Computed values

Within PBE+D3(BJ), Ti2Sn2S7Se in P3m1 (-0.8% uniaxial strain along [1-100]) is found to have a lattice constant a of 3.520 Å, a lattice constant c of 23.21 Å, a density of 4.222 g/cm³, a mean distance to the nearest neighbour of 2.498 Å, a shortest distance from Ti to its first shell of neighbours of 2.414 Å and a longest distance from Ti to its first shell of neighbours of 2.593 Å.